The complex formed by a F interstitial and a C interstitial in diamond cubic Si (Fd-3m) (charge 0, Cs symmetry, local vibrational mode: the 3rd highest of 3, mainly a stretch of Si-F) was studied in DFT (r2SCAN), where its ¹²C→¹³C isotope shift of the harmonic frequency for the defect's C atom equals -0.9 cm^-1 and its change in harmonic wavenumber when one silicon-28 atom 1.65 Å from the defect's fluorine is replaced by silicon-30 equals -8.5 cm^-1.
Within DFT (r2SCAN), a vacancy of C next to interstitial H in 4H-SiC (P63mc) (4H polytype, charge +1, Cs symmetry, local vibrational mode: the only one, mainly a stretch of Si-H) (remark: may depend on the cell's size and k-points; rough, as the stretch pulls hard on its neighbours) is found to have a H→D isotope shift of the defect's harmonic vibrational frequency of -443.9 cm^-1 and a harmonic frequency ratio r = ω(H)/ω(D) for deuterium substitution of the defect's hydrogen of 1.377.